F_O in low-density a-InGaZnO4 (4.75 g/cm³) (site average, E_F at the conduction-band edge, referenced to ½F2 and ½O2) was studied in HSE06 (remark: a learned potential made the glass; not checked against measurements), where its charged-state formation energy (q = +1) equals -0.59 eV.